We ran HSE06@PBE on α-cristobalite germanium dioxide (space group P4$_{1}$2$_{1}$2, no. 92) and found that its calculated widest band gap in the vicinity of the Fermi level is 4.911 eV and its calculated HOMO-LUMO gap is 4.911 eV. Measurements on GeO2 (amorphous) find an optical gap of 5.6 eV (absorption edge, fused glass).
We ran AM05 on neutral O$_{i}$ in GaAl$_{5}$N$_{6}$ (space group P31m, no. 157) (36-atom host supercell) and found that its calculated widest band gap in the vicinity of the Fermi level is 3.569 eV and its calculated HOMO-LUMO gap is 3.569 eV.
When WZ aluminum arsenide is calculated with DFT-LDA, the calculated widest band gap in the vicinity of the Fermi level is 1.633 eV and the calculated HOMO-LUMO gap is 1.633 eV. As measured, AlAs (F-43m) has a band gap of 2.17 eV (300 K).
When neutral V$_{N}$ (site 3 of 8) in GeSi$_{2}$N$_{4}$ (space group Pm, no. 6) (28-atom host supercell) is calculated with DFT (PBE), the calculated widest band gap in the vicinity of the Fermi level is 1.147 eV and the calculated HOMO-LUMO gap is 0.000 eV.
When a neutral Li interstitial in LiBr (space group P63/mmc) (48-atom cell) is calculated with HSE06+D3(BJ), the calculated widest band gap in the vicinity of the Fermi level is 5.755 eV, the calculated HOMO-LUMO gap is 0.000 eV, the total spin moment m$_{s}$ of the cell is 1 μB and the highest spin magnetic moment among all atomic sites is 0.006 μB. Experiment gives undoped LiBr (NaCl structure, Fm-3m) a band gap of 7.95 eV.
When Ge$_{Sb}$ in Al$_{4}$Sb$_{3}$P (space group P-43m, no. 215) (sublattice concentration 1/12) is calculated with DFT (PBE), the calculated widest band gap in the vicinity of the Fermi level is 0.708 eV and the calculated HOMO-LUMO gap is 0.000 eV.
We ran PBEsol+D3 on neutral S$_{i}$ in zinc sulfide (space group Cm, no. 8) (30-atom host supercell) and found that its calculated widest band gap in the vicinity of the Fermi level is 1.513 eV and its calculated HOMO-LUMO gap is 1.513 eV. Measurements on undoped ZnS (β, F-43m) find a band gap of 3.6 eV (0 K).
We ran vdW-DF-C09 on Pb$_{Al}$ in alpha-lithium aluminate (space group R-3m, no. 166) (biaxial ε$_{∥}$ = +1% in (0001) ({111} in cubic indices), 1/13 substitution) and found that its calculated widest band gap in the vicinity of the Fermi level is 3.325 eV and its calculated HOMO-LUMO gap is 0.232 eV.